- Y2Pt6B [P-3m1]: r2SCAN wavelength (dip in reflectance) 550 nm, reflectance (dip in reflectance) 49 %
- tetragonal Y₃Ga₁₂Al [No. 123]: r2SCAN mean Bader basin volume (Y) 15.5 Å³, mean Bader basin volume (Ga) 20.1 Å³, mean Bader basin volume (Al) 12.8 Å³
- triclinic C₁₆H₁₄Cl₂Mo₂N₆O₅ [No. 2]: r2SCAN+rVV10 mean electron mass 11.00 electron masses
- K2BeH4 [Pnma]: r2SCAN shifted to the HSE06 gap refractive index at 589 nm (along a) 1.64, refractive index at 589 nm (along b) 1.65, refractive index at 589 nm (along c) 1.65
- orthorhombic RbLiNp₂S₄ [No. 63]: r2SCAN energy above hull 0.0 meV/atom, cohesive energy 4.81 eV/atom, density 5.61 g/cm³
- trigonal MgRhTeO₆ [No. 163]: r2SCAN states at Fermi level with spin-orbit coupling 0.35 per eV per atom
- tetragonal UNi₂Ru [No. 123]: r2SCAN plasma frequency 2.12 eV, rms Fermi velocity 2.42 ×10⁵ m/s, resistivity times mean free path 30.3 ×10⁻¹⁶ Ω m²
- monoclinic YMg₃Ir [No. 11]: r2SCAN field gradient Vzz (Y) 9.68 ×10²¹ V/m², field gradient's asymmetry (Y) 0.01
- trigonal LaInIrO₆ [No. 163]: r2SCAN shifted to the HSE06 gap refractive index at 589 nm (across c) 3.47, refractive index at 589 nm (along c) 2.98
- tetragonal LaZn₂Si₂ [No. 123]: r2SCAN electrons per atom (filled shells, Si 3p) 3.2, band centre from the Fermi level (filled shells, Si 3p) -3.73 eV
- tetragonal MoSi [No. 129]: r2SCAN computed band gap 0.00 eV
- orthorhombic Ba₆Ag₅Au [No. 65]: r2SCAN resistivity times mean free path along worst axis 14.7 ×10⁻¹⁶ Ω m²
- Sr2PdAs3 [Fmmm]: r2SCAN+rVV10 nearest neighbours (As–As) 2.43 Å, nearest neighbours (Pd–As) 2.43 Å, nearest neighbours (Sr–As) 3.07 Å
- orthorhombic ZrAl₅ [No. 65]: r2SCAN computed band gap 0.00 eV
- tetragonal Rh₅SnSi [No. 123]: r2SCAN colour CIELAB (L*) 81, colour CIELAB (a*) 4, colour CIELAB (b*) -2, colour CIELAB (C*) 5
- tetragonal Zr₂RuCu [No. 123]: r2SCAN interband ε2 (3 eV) 14, interband ε2 (5 eV) 12